Calculated properties

crystal  method  D(E) averaged from about 0.2 eV below to about 0.2 eV above EF [states/eV per atom]
FeB-type hafnium monosilicide  AM05  0.226